TlTiF<sub>4</sub> (C2/c) by r²SCAN+rVV10 -> volume per atom 14.9 Å³ per atom
LiInP<sub>2</sub>Se<sub>6</sub> (P-31c), gap: G0W0, wavelength: 475, thickness: 500 by G₀W₀@r²SCAN -> computed G0W0 band gap used for the scissor correction of the spectrum 2.23 eV
Tl<sub>2</sub>ZnSiTe<sub>4</sub> (I-42m) by r2SCAN meta-GGA -> volume per atom 31.4 Å³ per atom
HgPt<sub>3</sub>S<sub>4</sub> (P2/m) by r2SCAN meta-GGA -> crystallographic density D<sub>x</sub> 9.10 g/cm³, signed distance to the hull of all other phases (positive above) 43 meV atom⁻¹, E<sub>coh</sub> 4.09 eV atom⁻¹
β-MnS by r²SCANh -> computed energy gap 3.21 eV
In2Po2Te (Cc) by r²SCAN+rVV10 -> E<sub>form</sub> -0.31 eV atom⁻¹
RbFeCl3 (Cmmm) by r²SCAN+U+rVV10 fit to orders, Monte Carlo -> T_N from exchange constants fitted to spin-configuration energies 162 K [measured: RbFeCl3 (P63/mmc): Néel temperature = 2.5 K (upper of three transitions, paramagnetic to incommensurate)]
SrCO<sub>3</sub> (P4<sub>1</sub>2<sub>1</sub>2) by r2SCAN meta-GGA -> total magnetic moment per atom 0.00 Bohr magnetons per atom
Li2SrPb (Fm-3m) by r2SCAN meta-GGA -> shear modulus G 20.2 GPa, Young's modulus E 49 GPa
Mg2C3 (Pnnm) by r2SCAN meta-GGA -> crystallographic density D<sub>x</sub> 2.24 g/cm³, signed distance to the hull of all other phases (positive above) 59 meV atom⁻¹, E<sub>coh</sub> 5.19 eV atom⁻¹ [measured: density = 2.21 g/cm³ (X-ray density)]
Mn<sub>5</sub>Be<sub>4</sub>Ga<sub>3</sub> (P4/mmm) by r²SCAN+rVV10 -> volume per atom 11.3 Å³ per atom
CsV<sub>2</sub>OS<sub>2</sub> (P4/mmm) by r2SCAN meta-GGA -> max. atomic moment 1.61 μB, magnetization 0.00 T, abs((N_↑ − N_↓)/(N_↑ + N_↓)) at E<sub>F</sub> 0.0 %, lowest energy among non-FM spin configurations, referenced to FM -219 meV per magnetic atom
KCo<sub>2</sub>O<sub>3</sub> (Cm) by r²SCAN+U+rVV10 -> crystallographic density D<sub>x</sub> 4.12 g/cm³
Ca2Ir2Hg (Immm) by r2SCAN meta-GGA (remark: the magnetic order is undecided) -> total magnetic moment per atom 0.08 Bohr magnetons per atom
NaLuTe<sub>2</sub> (R-3m) by DFT (PBE) -> crystallographic density D<sub>x</sub> 6.04 g/cm³, signed distance to the hull of all other phases (positive above) -85 meV atom⁻¹, E<sub>coh</sub> 3.78 eV atom⁻¹
RbWMoBr<sub>7</sub> (P1) by r²SCAN+rVV10 -> volume per atom 28.3 Å³ per atom